Calculated properties

CuSe2 (101)/PbF4 (001) by r2SCAN+rVV10 (remark: this method failed a lab check: work of separation) → work of separation W_sep 0.860 J/m^2
Al (100)/ZrCl2 (0001), lattice match 2 by r2SCAN+rVV10 with HSE06 band edges (remark: this method failed a lab check: a barrier's change between two metals on one substrate) → n-type SBH 1.14 eV, p-type SBH 0.226 eV
P4/nmm BiOCl(001) on R-3m NaInS2(10-14) by r2SCAN+rVV10 → work of separation W_sep 0.462 J/m^2, minimum distance across the interface d_min 2.74 Å, interface dipole barrier 0.179 eV
NbC (100)/Pa (101) by r2SCAN+rVV10 → work of separation W_sep 3.26 J/m^2, minimum distance across the interface d_min 2.44 Å, contact potential difference (CPD) 0.174 eV